First-principles data

C₄H₈Cl₂GeO₂ in C2/c, monoclinic, positive charge carriers (holes) / r2SCAN with spin–orbit coupling / Seebeck coefficient at 300 K (doping 1e+18 per cm³): 671 μV/K / Seebeck coefficient at 300 K (doping 1e+19 per cm³): 473 μV/K / Seebeck coefficient at 300 K (doping 1e+20 per cm³): 278 μV/K / Seebeck coefficient at 300 K (doping 1e+21 per cm³): 111 μV/K
C₃H₄AgN₃ in Pna2₁, orthorhombic, positive charge carriers (holes) / r2SCAN with spin–orbit coupling / Seebeck coefficient at 300 K (doping 1e+18 per cm³): 722 μV/K / Seebeck coefficient at 300 K (doping 1e+19 per cm³): 524 μV/K / Seebeck coefficient at 300 K (doping 1e+20 per cm³): 325 μV/K / Seebeck coefficient at 300 K (doping 1e+21 per cm³): 123 μV/K
KAlF₄ (potassium aluminum fluoride) in P4/mmm, tetragonal, positive charge carriers (holes) / HSE06 with spin–orbit coupling (remark: The holes are so heavy that they may hop rather than move in bands, which the calculation assumes) / Seebeck coefficient at 300 K (doping 1e+18 per cm³): 811 μV/K / Seebeck coefficient at 300 K (doping 1e+19 per cm³): 613 μV/K / Seebeck coefficient at 300 K (doping 1e+20 per cm³): 415 μV/K / Seebeck coefficient at 300 K (doping 1e+21 per cm³): 226 μV/K
Zn₂BO₄H in P2₁, monoclinic, n-type conduction / r2SCAN with spin–orbit coupling / Seebeck coefficient at 300 K (doping 1e+18 per cm³): -396 μV/K / Seebeck coefficient at 300 K (doping 1e+19 per cm³): -206 μV/K / Seebeck coefficient at 300 K (doping 1e+20 per cm³): -65 μV/K
PbSe₃ (lead selenide) in P2₁/m, monoclinic, positive charge carriers (holes) / r2SCAN with spin–orbit coupling (remark: The undoped crystal's own electrons and holes change the coefficient by 10 μV/K or more up to 10¹⁸ per cm³ at 300 K, up to 10¹⁹ at 600 K and up to 10²⁰ at 900 K, and the second set's often at heavier doping and lower temperature too. Those values hang on the gap, and on giving electrons and holes the same relaxation time. r2SCAN usually makes a gap too narrow. HSE06 gives these bands a gap of 0.39 eV) / Seebeck coefficient at 300 K (doping 1e+18 per cm³): 509 μV/K / Seebeck coefficient at 300 K (doping 1e+19 per cm³): 335 μV/K / Seebeck coefficient at 300 K (doping 1e+20 per cm³): 158 μV/K / Seebeck coefficient at 300 K (doping 1e+21 per cm³): 43 μV/K
α-ZnK₂Br₄, positive charge carriers (holes) / r2SCAN with spin–orbit coupling / Seebeck coefficient at 300 K (doping 1e+18 per cm³): 591 μV/K / Seebeck coefficient at 300 K (doping 1e+19 per cm³): 394 μV/K / Seebeck coefficient at 300 K (doping 1e+20 per cm³): 208 μV/K / Seebeck coefficient at 300 K (doping 1e+21 per cm³): 77 μV/K
AgHfF5 in Immm, holes / HSE06 with spin–orbit coupling / Seebeck coefficient at 300 K (doping 1e+18 per cm³): 753 μV/K / Seebeck coefficient at 300 K (doping 1e+19 per cm³): 555 μV/K / Seebeck coefficient at 300 K (doping 1e+20 per cm³): 358 μV/K / Seebeck coefficient at 300 K (doping 1e+21 per cm³): 168 μV/K
Zn4Te3Se in P-43m, electrons / HSE06 with spin–orbit coupling / Seebeck coefficient at 300 K (doping 1e+18 per cm³): -270 μV/K / Seebeck coefficient at 300 K (doping 1e+19 per cm³): -129 μV/K / Seebeck coefficient at 300 K (doping 1e+20 per cm³): -43 μV/K
rock-salt GaN in Fm-3m, cubic, positive charge carriers (holes) / r2SCAN with spin–orbit coupling (remark: The undoped crystal's own electrons and holes change the coefficient by 10 μV/K or more up to 10¹⁸ per cm³ at 900 K, and the second set's often at heavier doping and lower temperature too. Those values hang on the gap, and on giving electrons and holes the same relaxation time. r2SCAN usually makes a gap too narrow. HSE06 gives these bands a gap of 1.90 eV) / Seebeck coefficient at 300 K (doping 1e+18 per cm³): 724 μV/K / Seebeck coefficient at 300 K (doping 1e+19 per cm³): 526 μV/K / Seebeck coefficient at 300 K (doping 1e+20 per cm³): 329 μV/K / Seebeck coefficient at 300 K (doping 1e+21 per cm³): 150 μV/K
LaAlGe (lanthanum aluminum germanide) in I4₁md, tetragonal, n-type conduction / r2SCAN with spin–orbit coupling (remark: The undoped crystal's own electrons and holes change the coefficient by 10 μV/K or more up to 10²⁰ per cm³ at 300 K, up to 10²¹ at 600 K and up to 10²¹ at 900 K, and the second set's often at heavier doping and lower temperature too. Those values, of which some even have their sign reversed, hang on the overlap, and on giving electrons and holes the same relaxation time. r2SCAN can close a real gap. HSE06 gives these bands no gap) / Seebeck coefficient at 300 K (doping 1e+18 per cm³): -8 μV/K / Seebeck coefficient at 300 K (doping 1e+19 per cm³): -10 μV/K / Seebeck coefficient at 300 K (doping 1e+20 per cm³): -30 μV/K / Seebeck coefficient at 300 K (doping 1e+21 per cm³): -48 μV/K
Ba₄ZrTi₃O₁₂ (barium zirconium titanium oxide) in I4mm, tetragonal, positive charge carriers (holes) / HSE06 with spin–orbit coupling / Seebeck coefficient at 300 K (doping 1e+18 per cm³): 634 μV/K / Seebeck coefficient at 300 K (doping 1e+19 per cm³): 437 μV/K / Seebeck coefficient at 300 K (doping 1e+20 per cm³): 245 μV/K / Seebeck coefficient at 300 K (doping 1e+21 per cm³): 80 μV/K
DyAuPb in F-43m, holes / r2SCAN with spin–orbit coupling (remark: The undoped crystal's own electrons and holes change the coefficient by 10 μV/K or more up to 10²⁰ per cm³ at 300 K, up to 10²⁰ at 600 K and up to 10²⁰ at 900 K, and the second set's often at heavier doping and lower temperature too. Those values, of which some even have their sign reversed, hang on the overlap, and on giving electrons and holes the same relaxation time. r2SCAN can close a real gap. In the DFT code and without spin-orbit coupling, HSE06 gives these bands no gap) / Seebeck coefficient at 300 K (doping 1e+18 per cm³): -39 μV/K / Seebeck coefficient at 300 K (doping 1e+19 per cm³): -35 μV/K / Seebeck coefficient at 300 K (doping 1e+20 per cm³): 17 μV/K / Seebeck coefficient at 300 K (doping 1e+21 per cm³): 24 μV/K
VP₂ (vanadium phosphide) in C2/m, monoclinic, n-type conduction / r2SCAN with spin–orbit coupling (remark: The undoped crystal's own electrons and holes change the coefficient by 10 μV/K or more up to 10²⁰ per cm³ at 300 K, up to 10²¹ at 600 K and up to 10²¹ at 900 K, and the second set's often at heavier doping and lower temperature too. Those values hang on the overlap, and on giving electrons and holes the same relaxation time. r2SCAN can close a real gap. HSE06 gives these bands no gap) / Seebeck coefficient at 300 K (doping 1e+18 per cm³): 0 μV/K / Seebeck coefficient at 300 K (doping 1e+19 per cm³): -1 μV/K / Seebeck coefficient at 300 K (doping 1e+20 per cm³): -10 μV/K / Seebeck coefficient at 300 K (doping 1e+21 per cm³): -41 μV/K
Sr₇SnB₆O₁₈ in R-3, rhombohedral, positive charge carriers (holes) / HSE06 with spin–orbit coupling (remark: The holes are so heavy that they may hop rather than move in bands, which the calculation assumes) / Seebeck coefficient at 300 K (doping 1e+18 per cm³): 775 μV/K / Seebeck coefficient at 300 K (doping 1e+19 per cm³): 576 μV/K / Seebeck coefficient at 300 K (doping 1e+20 per cm³): 378 μV/K / Seebeck coefficient at 300 K (doping 1e+21 per cm³): 182 μV/K
RbLaW₂O₈ (rubidium lanthanum tungsten oxide) in C2/m, monoclinic, n-type conduction / r2SCAN with spin–orbit coupling (remark: The electrons are so heavy that they may hop rather than move in bands, which the calculation assumes) / Seebeck coefficient at 300 K (doping 1e+18 per cm³): -730 μV/K / Seebeck coefficient at 300 K (doping 1e+19 per cm³): -531 μV/K / Seebeck coefficient at 300 K (doping 1e+20 per cm³): -332 μV/K / Seebeck coefficient at 300 K (doping 1e+21 per cm³): -125 μV/K
SnNbF7 in P21/m, electrons / HSE06 with spin–orbit coupling (remark: The electrons are so heavy that they may hop rather than move in bands, which the calculation assumes) / Seebeck coefficient at 300 K (doping 1e+18 per cm³): -736 μV/K / Seebeck coefficient at 300 K (doping 1e+19 per cm³): -538 μV/K / Seebeck coefficient at 300 K (doping 1e+20 per cm³): -341 μV/K / Seebeck coefficient at 300 K (doping 1e+21 per cm³): -159 μV/K
BaGe₄O₉ in P321, trigonal, n-type conduction / HSE06 with spin–orbit coupling / Seebeck coefficient at 300 K (doping 1e+18 per cm³): -369 μV/K / Seebeck coefficient at 300 K (doping 1e+19 per cm³): -182 μV/K / Seebeck coefficient at 300 K (doping 1e+20 per cm³): -51 μV/K
β-Sr₂SiO₄, n-type conduction / HSE06 with spin–orbit coupling / Seebeck coefficient at 300 K (doping 1e+18 per cm³): -384 μV/K / Seebeck coefficient at 300 K (doping 1e+19 per cm³): -195 μV/K / Seebeck coefficient at 300 K (doping 1e+20 per cm³): -59 μV/K
BaCu₃InS₄ (barium copper indium sulfide) in Ama2, orthorhombic, positive charge carriers (holes) / HSE06 with spin–orbit coupling / Seebeck coefficient at 300 K (doping 1e+18 per cm³): 615 μV/K / Seebeck coefficient at 300 K (doping 1e+19 per cm³): 418 μV/K / Seebeck coefficient at 300 K (doping 1e+20 per cm³): 226 μV/K / Seebeck coefficient at 300 K (doping 1e+21 per cm³): 62 μV/K
YPS in Pnma, orthorhombic, positive charge carriers (holes) / r2SCAN with spin–orbit coupling (remark: The undoped crystal's own electrons and holes change the coefficient by 10 μV/K or more up to 10¹⁹ per cm³ at 600 K and up to 10²⁰ at 900 K, and the second set's often at heavier doping and lower temperature too. Those values, of which some even have their sign reversed, hang on the gap, and on giving electrons and holes the same relaxation time. r2SCAN usually makes a gap too narrow. HSE06 gives these bands a gap of 0.89 eV) / Seebeck coefficient at 300 K (doping 1e+18 per cm³): 597 μV/K / Seebeck coefficient at 300 K (doping 1e+19 per cm³): 400 μV/K / Seebeck coefficient at 300 K (doping 1e+20 per cm³): 211 μV/K / Seebeck coefficient at 300 K (doping 1e+21 per cm³): 79 μV/K
Sr₂SiSe₂S₂ in P2₁/m, monoclinic, n-type conduction / r2SCAN with spin–orbit coupling / Seebeck coefficient at 300 K (doping 1e+18 per cm³): -474 μV/K / Seebeck coefficient at 300 K (doping 1e+19 per cm³): -280 μV/K / Seebeck coefficient at 300 K (doping 1e+20 per cm³): -115 μV/K / Seebeck coefficient at 300 K (doping 1e+21 per cm³): -36 μV/K
IrSe₂ (iridium selenide) in Pnma, orthorhombic, n-type conduction / HSE06 with spin–orbit coupling / Seebeck coefficient at 300 K (doping 1e+18 per cm³): 37 μV/K / Seebeck coefficient at 300 K (doping 1e+19 per cm³): 37 μV/K / Seebeck coefficient at 300 K (doping 1e+20 per cm³): 32 μV/K / Seebeck coefficient at 300 K (doping 1e+21 per cm³): -28 μV/K
Ag₂IF·H₂O in P2₁, monoclinic, n-type conduction / HSE06 with spin–orbit coupling / Seebeck coefficient at 300 K (doping 1e+18 per cm³): -333 μV/K / Seebeck coefficient at 300 K (doping 1e+19 per cm³): -152 μV/K / Seebeck coefficient at 300 K (doping 1e+20 per cm³): -42 μV/K
RbBe₂F₅ (rubidium beryllium fluoride) in C2, monoclinic, n-type conduction / r2SCAN with spin–orbit coupling / Seebeck coefficient at 300 K (doping 1e+18 per cm³): -425 μV/K / Seebeck coefficient at 300 K (doping 1e+19 per cm³): -232 μV/K / Seebeck coefficient at 300 K (doping 1e+20 per cm³): -79 μV/K